Simulation summary

Compound  Space group  Theory  Result
As3Be2Ge2Sb  C2, no. 5  DFT-r2SCAN  theoretical density 5.01 g/cm³; E_compound − E_competing phases 24 meV atom⁻¹; cohesive energy (E_coh) 3.47 eV/atom
Al2LiMg2NaTe8Zn2  P-4, no. 81  DFT-HSE06  theoretical Eg 2.71 eV
NaO4PbRbTi  R3, no. 146  DFT-r2SCAN  total magnetic moment per atom 0.00 μB/atom
B4Mn3  Immm, no. 71  DFT-r2SCAN  surface energy weighted by Wulff facet area fractions 2.32 J/m2; Wulff shape flatness 1.04; elongation of the Wulff polyhedron 1; sphericity Ψ of the equilibrium particle shape 0.91; formation energy of a 5-nanometer particle -0.239 eV/atom